crystal, case, method, remark, energy of the overall reaction per atom removed [eV]
α-Al2O3(0001) slab with a fluorinated surface holding 10.2 F per nm², "reaction Al* + 3 F* + Hhfac(g) → Al vacancy + AlF2(hfac)(g) + HF(g) at a top Al atom (originally bonded to 3 F and 3 O), on a reconstructed surface, cell area 1.37 nm²", rev-vdW-DF2//r²SCAN+rVV10, "r2SCAN+rVV10 missed its lab check on which materials etch; the starting site has a lower form; the surface has many rebuilt forms, and lower ones may exist", 3.22
m-ZrO2(-111) fluorinated to 18.0 F per nm², "reaction Zr* + 4 F* + 4 SiH4(g) → Zr vacancy + ZrH4(g) + 4 SiH3F(g) at a top Zr atom (originally bonded to already come out onto the surface, 6.4 Å from its site, and has 6 F), on a reconstructed surface, cell area 1.33 nm²", ωB97M-V//r²SCAN+rVV10, "r2SCAN+rVV10 missed its lab check on which materials etch; the surface has many rebuilt forms, and lower ones may exist; the surface is metastable, as it has a lower form", 7.30